Computed values

formula  symmetry  system  method  remark  result  lab value
Mn2Fe4CoNi5  Pmm2  -1% axial strain in the [010] direction  HSE06 hybrid DFT  -  D(E) averaged from about 0.4 eV below to about 0.4 eV above EF 0.372 states/eV per atom; spin polarization near the Fermi level -43.17 %; maximum local spin moment 3.750 μ_B  -
CoCrS2Br2  -  atomically thin sheet  DFT-LDA  -  E_vac − E_VBM 5.74 eV  -
Cu2SiSe3  Cc  (010) biaxial strain, ε∥ = -2.4%, ε⊥ = 0  r2SCAN meta-GGA  -  mh* (harmonic average over directions) 0.315 m₀; strain energy 13.53 meV atom⁻¹; average in-plane stress (tensile positive) -4.453 GPa  -
21R-SiC  R3m  at 2 GPa  revTPSS  -  mh* (harmonic average over directions) 0.623 m₀  SiC (α, hexagonal, P63mc) at ambient pressure: hole mass 1 m_e
HfCoGe  Pnma  +1.2% equibiaxial strain in (001)  MACE-MPA-0 (machine-learned potential)  -  strain energy 3.288 meV atom⁻¹; average in-plane stress (tensile positive) 2.851 GPa  -
In2BiSb  P2_1/m  +1.5% equibiaxial strain in (100)  HSE12s  -  theoretical band gap Eg 0.00 eV  -
Mo3S2Se4  P3m1  -  HSE06+D3(BJ)  doubtful: it includes the strain energy of another functional's geometry  formation energy from the elements -0.82 eV atom⁻¹  -
NbW6Mo  P4/mmm  -  SevenNet-l3i5 (machine-learned potential)  -  formation energy from the elements -0.02 eV atom⁻¹  -
AgNSiO  Cmcm  -  r2SCAN meta-GGA  -  theoretical band gap Eg 0.00 eV  -
Ba3FeSn2O9  P-3m1  +1.6% uniaxial strain along [11-20], other dimensions held  PBEsol+DMFT  -  largest local d moment surviving at long times in the paramagnet 3.965 μ_B; largest instantaneous d-electron local moment 4.098 μ_B  -
Nb6AlGa  P-4m2  -  SevenNet-0 (machine-learned potential)  -  lowest optical-branch frequency at the BZ center (negative for an imaginary mode) 69.57 1/cm  -
Ti2Ru6C  Fm-3m  -  DFT-LDA  -  D(E) averaged from about 0.2 eV below to about 0.2 eV above EF 0.938 states/eV per atom  -
Ag9Cu  C2/m  at 16 GPa  optPBE-vdW  -  D(E) averaged from about 0.2 eV below to about 0.2 eV above EF 0.235 states/eV per atom  -
Au7Cu2  C2/m  -  AM05  -  D(E) averaged from about 0.2 eV below to about 0.2 eV above EF 0.304 states/eV per atom  -
La2AgSb2O  C2/m  -  r2SCAN meta-GGA  -  D(E) averaged from about 0.4 eV below to about 0.4 eV above EF 0.139 states/eV per atom  -
Pt4SSe6Te  P3m1  -  r2SCAN+D3(BJ)  -  formation energy from the elements -0.43 eV atom⁻¹  -